First-principles data

* β-Si3N4 (space group P63/m), In on Si's site, charge -3, In relaxed off the site, like an interstitial beside a vacancy, no free-carrier scattering, 1e20 defects/cm³, averaged over directions: HSE06 (partly with r2SCAN force constants) + T-matrix and Boltzmann transport (remark: the same calculation in r2SCAN missed its lab check on dopants that give free carriers; the defect's scattering is probably a little low; this method makes the pure crystal's conductivity far too high) added thermal resistivity at 300 K 12 m K/kW